* Bi2 O5 Sr2 (space group Pnma): r²SCAN energy above hull 0.0 meV/atom, cohesive energy 4.61 eV/atom, density 6.55 g/cm³, formation energy with spin-orbit coupling -2.054 eV/atom [observed: Bi2 O5 Sr2 (phase not stated): density = 6.628 g/cm³ (from XRD lattice parameters)]
* B1 F22 K3 Na4 Si3 (space group Imm2): r²SCAN strongest infrared line 719 cm-1, strongest infrared line's intensity 1343 km/mol, total infrared intensity 8785 km/mol, highest polar longitudinal frequency 1124 cm-1